{"compound": "NdAlO3", "space_group": "R-3c", "method": "r2SCAN", "electronic permittivity": 4.24}
{"compound": "cubic CdIn2S4", "method": "LDA", "electronic permittivity": 7.51, "experiment": "electronic permittivity 6.5"}